r2SCAN on r2SCAN+rVV10 geometries run on bare InP(110), F atom (bonded to P of the surface) of reacted F2 (split into F (on P) and F (on In)), coverage 0.68 per nm² (remark: other products may be lower) finished: Bader charge of F (ground state) = -0.81 e, Bader charge of F (with the core hole, counting its charge) = -0.05 e, adsorbate's gain of Bader electrons with the core hole (which overstates the charge transfer) = 0.22
r2SCAN on r2SCAN+rVV10 geometries run on pristine α-Al2O3(0001), F atom (bonded to Mo; F-Mo 1.83 Å; one of 3 alike) of intact adsorbed MoF6, θ = 0.73 nm⁻² (remark: partly dissociated, with a bond stretched by over 18%; at best metastable, as a reacted form is lower; a bond of the surface opens; less sure, as electrons probably drifted into a level that the hole pulls down) finished: Bader charge of F (with the core hole, counting its charge) = 0.06 e, adsorbate's gain of Bader electrons with the core hole (which overstates the charge transfer) = 0.38
r2SCAN on r2SCAN+rVV10 geometries run on bare C54-TiSi2(001), F atom (bonded to Si and Ti of the surface; one of 2 alike) of reacted octafluorocyclobutane (split into F (on Ti), C4F5 (on Ti) and 2 × F (on Si and Ti)), coverage 0.64 per nm² (remark: the thin slab distorts; the surface is metastable, as it has a lower form; other products may be lower) finished: Bader charge of F (ground state) = -0.87 e, Bader charge of F (with the core hole, counting its charge) = -0.12 e, adsorbate's gain of Bader electrons with the core hole (which overstates the charge transfer) = 0.30, range of the initial-state F 1s shifts over the like atoms (highest less lowest) = 0.07 eV
r2SCAN on r2SCAN+rVV10 geometries run on OH-terminated α-cristobalite SiO2(101) bearing 4.9 single Si–OH groups per square nanometer, F atom (bonded to Nb; accepting an H bond from O; one of 4 alike) of intact adsorbed NbF5, θ = 0.61 nm⁻² finished: Bader charge of F (ground state) = -0.67 e, Bader charge of F (with the core hole, counting its charge) = 0.03 e, adsorbate's gain of Bader electrons with the core hole (which overstates the charge transfer) = 0.08, range of the initial-state F 1s shifts over the like atoms (highest less lowest) = 0.11 eV
r2SCAN on r2SCAN+rVV10 geometries run on fluorinated anatase TiO2(101), with 5.2 terminal F and 5.2 bridging F per nm², surface F atom (bonded to 2 Ti; 1.1 Å below the surface's top heavy atom; one of 6 alike) finished: Bader charge of F (ground state) = -0.69 e, Bader charge of F (with the core hole, counting its charge) = 0.01 e
r2SCAN on r2SCAN+rVV10 geometries run on Si(111), with one F on each top Si atom, surface F atom (bonded to Si, and to Hf of the adsorbate; level with the adsorbate-free surface's top heavy atom) beside reacted HfCl4 (split into Cl3FHf (with F from the slab, on F) and Cl (on Si)), coverage 0.87 per nm² (remark: an idealized termination; other products may be lower) finished: Bader charge of F (ground state) = -0.87 e, Bader charge of F (with the core hole, counting its charge) = -0.09 e
r2SCAN meta-GGA run on amorphous HfO2 between TiN(001) electrodes with 5.2 more O per nm², added F atom (bonded to 2 Hf at 2.06 to 2.08 Å with an angle of 143°; 2.5 Å into the amorphous HfO2 from the electrode's outer plane) at interstitial F (2.5 Å into the amorphous HfO2 from the electrode's outer plane) in a stack (remark: one small model of the interface; the stack has a lower, rebuilt form; includes a wider rearrangement of the stack; atoms move off their sites) finished: Bader charge of F (ground state) = -0.80 e, gain of electrons on the atom with a core hole (in the bands within about 1 eV of the Fermi level) = 0.00
r2SCAN on r2SCAN+rVV10 geometries run on bare NiSi(010), in the setting Pnma, whose b is the shortest axis, F atom (bonded to W, and to Si of the surface; F-W 2.13 Å, F-surface Si 1.83 Å) of intact adsorbed WF6, coverage 0.89 per nm² (remark: the thin slab distorts; the surface is metastable, as it has a lower form; partly dissociated, with a bond stretched by over 18%; at best metastable, as a reacted form is lower) finished: Bader charge of F (ground state) = -0.82 e, Bader charge of F (with the core hole, counting its charge) = -0.10 e, adsorbate's gain of Bader electrons with the core hole (which overstates the charge transfer) = 0.49
r2SCAN on r2SCAN+rVV10 geometries run on AlN(0001), with NH2 on three in four of the top Al atoms and NH3 on the rest, F atom (in HF, which has no bond to the surface; bonded to H; donating an H bond to F) of reacted F2 (split into HF (with H from the slab, with no bond to the surface) and F (on Al)), coverage 1.00 per nm² (remark: the slab has an unscreened polarization field; other products may be lower) finished: Bader charge of F (ground state) = -0.82 e, Bader charge of F (with the core hole, counting its charge) = -0.14 e, adsorbate's gain of Bader electrons with the core hole (which overstates the charge transfer) = 0.09
r2SCAN on r2SCAN+rVV10 geometries run on clean Ru(0001), F atom (bonded to 2 Ru of the surface) of reacted NF3 (split into N (on Ru) and 3 × F (on Ru)), θ = 0.99 nm⁻² (remark: other products may be lower) finished: Bader charge of F (ground state) = -0.64 e, Bader charge of F (with the core hole, counting its charge) = -0.03 e, adsorbate's gain of Bader electrons with the core hole (which overstates the charge transfer) = 0.44
r2SCAN meta-GGA run on monoclinic HfO2, F-S pair (F_i–S_O), charge +1, on the O site with 3 Hf at 2.04 to 2.14 Å, atom: F with 3 Hf at 2.16 to 2.44 Å, 5 O at 2.36 to 2.75 Å and 1 S at 2.58 Å, part of the defect finished: Bader charge of F (ground state) = -0.81 e
r2SCAN meta-GGA run on W [Im-3m, #229], interstitial F (F_i) diffusion, highest saddle point along the three-dimensional migration path, F with 5 W in its first coordination shell finished: Bader charge of F = -0.85 e, Bader volume of F = 7.1 Å³
r2SCAN on r2SCAN+rVV10 geometries run on bare (010) β-Ga2O3, F atom (in C5HF6O2; bonded to C; F-C 1.35 Å; one of 3 alike) of reacted hexafluoroacetylacetone (enol) (split into C5HF6O2 (on Ga and O) and H (on O)), θ = 0.73 nm⁻² (remark: the surface is metastable, as it has a lower form; other products may be lower) finished: Bader charge of F (ground state) = -0.67 e, Bader charge of F (with the core hole, counting its charge) = 0.07 e, adsorbate's gain of Bader electrons with the core hole (which overstates the charge transfer) = 0.16, range of the initial-state F 1s shifts over the like atoms (highest less lowest) = 0.11 eV
r2SCAN on r2SCAN+rVV10 geometries run on bare non-crystalline InGaZnO4, F atom (bonded to 2 Zn of the surface) of reacted ClF3 (split into ClF2 (on In and O) and F (on Zn)), θ = 0.86 nm⁻² (remark: one small patch, and a learned potential made the glass; other products may be lower) finished: Bader charge of F (ground state) = -0.76 e, Bader charge of F (with the core hole, counting its charge) = -0.01 e, adsorbate's gain of Bader electrons with the core hole (which overstates the charge transfer) = 0.24
r2SCAN meta-GGA run on TaN [P-6m2, #187], interstitial F (F_i) diffusion, highest saddle point on the [001] migration path, F adjacent to 3 N and 6 Ta finished: Bader charge of F = -0.86 e, Bader volume of F = 6.6 Å³
r2SCAN meta-GGA run on one fluorine atom introduced into the amorphous Ta36Si14N50 structure, in one cell, at the most stable site, with nearby atoms Ta 2.05, Ta 2.19, N 2.42 Å away (remark: a learned potential made the glass) finished: Bader charge of F = -0.77 e, rough partial volume of F = 2.7 Å³, largest displacement of a host atom (one of N) = 0.25 Å
r2SCAN meta-GGA run on one fluorine atom introduced into the amorphous MoN structure, one cell, ground-state site, nearby Mo at 2.08, 2.22 and 2.40 Å (remark: a most stable site has a host atom moved to another place, and a lower one may have been missed; a learned potential made the glass) finished: Bader charge of F = -0.76 e, rough partial volume of F = 6.4 Å³, largest displacement of a host atom (one of N) = 2.91 Å
r2SCAN on r2SCAN+rVV10 geometries run on amorphous Si3N4 with 4.3 NH2 and 4.3 NH per nm², F atom (in C4F5; bonded to C; F-C 1.31 Å; one of 2 alike) of reacted hexafluorobutadiene (split into C4F5 (on N) and F (on Si)), coverage 0.86 per nm² (remark: one small patch, and a learned potential made the glass; the surface is metastable, as it has a lower form; other products may be lower) finished: Bader charge of F (ground state) = -0.66 e, Bader charge of F (with the core hole, counting its charge) = 0.06 e, adsorbate's gain of Bader electrons with the core hole (which overstates the charge transfer) = 0.14
r2SCAN meta-GGA run on one fluorine atom introduced into the amorphous Ru50Ta50 structure, in one cell, at the highest saddle of the easiest endless path, with nearby atoms Ta 2.08, Ta 2.08, Ta 2.17, Ta 2.57, Ta 2.63 Å away (remark: a learned potential made the glass) finished: Bader charge of F = -0.85 e, rough partial volume of F = 9.9 Å³, largest displacement of a host atom (one of Ta) = 0.77 Å
r2SCAN on r2SCAN+rVV10 geometries run on bare Mo(110), F atom (bonded to 3 Mo of the surface) of reacted CF2 (split into CF (on Mo) and F (on Mo)), coverage 0.89 per nm² (remark: other products may be lower) finished: Bader charge of F (ground state) = -0.75 e, Bader charge of F (with the core hole, counting its charge) = -0.09 e, adsorbate's gain of Bader electrons with the core hole (which overstates the charge transfer) = 0.34
r2SCAN meta-GGA run on fluorite CaF2, Na on the Ca site, in the q = -1 charge state finished: Bader charge of F (mean over 8 atoms 2.4 Å from the defect's centre) = -0.84 e, Bader charge of Ca (mean over 7 atoms 3.8 Å from the defect's centre) = 1.69 e
r2SCAN meta-GGA run on Ti [P63/mmc], F migration by the interstitial mechanism, at the highest saddle for diffusion in three dimensions, F next to 4 Ti finished: Bader charge of F = -0.89 e, Bader volume of F = 9.7 Å³
r2SCAN meta-GGA run on Si2N2O [Cmc2_1, #36], vacancy-F pair (V_Si–F_O), charge -3, atom: F with 1 Si at 1.58 Å, part of the defect finished: Bader charge of F (ground state) = -0.85 e
r2SCAN meta-GGA run on Mo3Al [Pm-3n], F trapped at a vacancy of Al, F next to 5 Mo finished: Bader charge of F = -0.78 e, Bader volume of F = 9.0 Å³